Computed values

When LaNi₃Pb₂ (P6/mmm, No. 191) is calculated with PET-OMat-S (machine-learned potential), the C44 is 32.76 GPa. Experiment gives unstrained Zn (hcp, P63/mmc) a highest zone-centre phonon of 4.57 THz (80 K, Γ3+ mode). When hexagonal close-packed Zn (+2% uniaxial strain along [0001], other dimensions held) is calculated with DFT (PBE) (remark: without LO-TO splitting), the ω_max(Γ) is 119 cm^-1. When alpha-Sn₂P₂O₇ (+3% biaxial strain in the (001) plane, other dimensions held) is calculated with PET-OMat-S (machine-learned potential), the E(ε) − E(0) is 5.187 meV atom⁻¹ and the mean in-plane normal stress in the tension-positive convention is 1.568 GPa. When Al₅NP₄ (R3m, No. 160) is calculated with GFN1-xTB (tight binding), the G_Hill is 35.01 GPa, the polycrystalline Young's modulus (Hill) is 90.38 GPa, the C11 is 125.4 GPa, the C12 is 52.51 GPa, the C13 is 38.56 GPa and the C33 is 137.7 GPa.